compound & symmetry & system & experiment & theory & result \\
\hline
monoclinic CuInAlTe4 & P2_1/m & - & - & r2SCAN+rVV10 & theoretical density 5.64 g/cc; decomposition energy (negative if stable) 30 meV per atom; E_coh per atom 3.29 eV/atom; electronic density of states at the Fermi level N(EF) 0.06 per eV per atom \\
CrNiSi2 & P21 & - & - & DFT-r2SCAN & theoretical density 6.04 g/cc; decomposition energy (negative if stable) 91 meV per atom; E_coh per atom 4.66 eV/atom; electronic density of states at the Fermi level N(EF) 0.28 per eV per atom \\
triclinic La2AlCr2N5 & P-1 & - & - & DFT-r2SCAN & theoretical density 6.14 g/cc; decomposition energy (negative if stable) 118 meV per atom; E_coh per atom 5.41 eV/atom \\
monoclinic TiFe3As4 & Pm & - & - & DFT-r2SCAN & theoretical density 6.95 g/cc; decomposition energy (negative if stable) 43 meV per atom; E_coh per atom 4.07 eV/atom; electronic density of states at the Fermi level N(EF) 0.45 per eV per atom \\
trigonal Ca2SnPF3 & P-3m1 & - & - & DFT-r2SCAN & theoretical density 3.65 g/cc; decomposition energy (negative if stable) 60 meV per atom; E_coh per atom 4.80 eV/atom \\
tetragonal WSi & P4/nmm & - & - & DFT-r2SCAN & theoretical density 12.58 g/cc; decomposition energy (negative if stable) 6 meV per atom; E_coh per atom 6.55 eV/atom; electronic density of states at the Fermi level N(EF) 0.19 per eV per atom \\
ScAlP2 & P3m1 & - & - & r2SCAN+rVV10 & theoretical density 2.84 g/cc; decomposition energy (negative if stable) 74 meV per atom; E_coh per atom 4.91 eV/atom; electronic density of states at the Fermi level N(EF) 0.14 per eV per atom \\
orthorhombic La2PdSiO6 & P2_12_12_1 & - & - & DFT-r2SCAN & theoretical density 5.92 g/cc; E_coh per atom 6.25 eV/atom \\
hexagonal Mn2GaN & P6_3/mmc & - & - & DFT-PBEsol & theoretical density 7.55 g/cc; decomposition energy (negative if stable) 52 meV per atom \\
bcc Re & - & - & Re (P63/mmc): density 21.232 g/cm³; Re (hexagonal, P63/mmc): cohesive energy 8.03 eV per atom & DFT-r2SCAN & theoretical density 20.84 g/cc; E_coh per atom 7.27 eV/atom; electronic density of states at the Fermi level N(EF) 0.925 per eV per atom \\
Mg3NiSb & P2 & - & - & r2SCAN+rVV10 & theoretical density 3.87 g/cc; decomposition energy (negative if stable) 96 meV per atom; E_coh per atom 2.84 eV/atom; electronic density of states at the Fermi level N(EF) 0.33 per eV per atom \\
monoclinic Au2TaF3 & P2_1/m & spin-paired calculation & - & DFT-r2SCAN & theoretical density 10.25 g/cc; E_coh per atom 4.95 eV/atom; electronic density of states at the Fermi level N(EF) 0.133 per eV per atom \\
tetragonal K4CaRhNb4O15 & P4/m & - & - & SCAN & theoretical density 4.85 g/cc; electronic density of states at the Fermi level N(EF) 0.03 per eV per atom \\
MnSnVO6 & P21/c & - & - & r2SCAN+U+rVV10 & theoretical density 5.59 g/cc; decomposition energy (negative if stable) 56 meV per atom \\
monoclinic HgNbSe3 & P2_1 & - & - & r2SCAN+rVV10 & theoretical density 6.99 g/cc; decomposition energy (negative if stable) 33 meV per atom; E_coh per atom 3.80 eV/atom; electronic density of states at the Fermi level N(EF) 0.19 per eV per atom \\
monoclinic Ga9O8 & C2/m & - & - & DFT-r2SCAN & theoretical density 5.82 g/cc; E_coh per atom 4.37 eV/atom; electronic density of states at the Fermi level N(EF) 0.084 per eV per atom \\
monoclinic Bi2CuInO6 & P2_1/c & - & - & r2SCAN+rVV10 & theoretical density 9.14 g/cc; decomposition energy (negative if stable) 90 meV per atom; E_coh per atom 4.15 eV/atom \\
triclinic CrTiF8 & P-1 & - & - & r2SCAN+U+rVV10 & theoretical density 3.45 g/cc; decomposition energy (negative if stable) 2 meV per atom \\
monoclinic ZnGa2TiO6 & C2 & - & - & DFT-r2SCAN & theoretical density 5.35 g/cc; decomposition energy (negative if stable) 43 meV per atom; E_coh per atom 5.25 eV/atom \\
monoclinic SbSe2 & C2/m & - & - & r2SCAN+rVV10 & theoretical density 5.57 g/cc; E_coh per atom 2.94 eV/atom \\
triclinic PtN2O7 & P-1 & - & - & r2SCAN+rVV10 & theoretical density 4.39 g/cc; decomposition energy (negative if stable) 24 meV per atom; E_coh per atom 3.89 eV/atom \\
monoclinic BaSrZrO4 & P2_1/c & - & - & DFT-r2SCAN & theoretical density 5.64 g/cc; decomposition energy (negative if stable) 31 meV per atom; E_coh per atom 6.37 eV/atom \\
NaAlBi2 & P-421m & no spin & - & r2SCAN+rVV10 & theoretical density 5.48 g/cc; E_coh per atom 2.60 eV/atom \\
rhombohedral NaAlGe2Se2 & R3m & - & - & r2SCAN+rVV10 & theoretical density 4.00 g/cc; decomposition energy (negative if stable) 289 meV per atom; E_coh per atom 3.59 eV/atom; electronic density of states at the Fermi level N(EF) 0.13 per eV per atom \\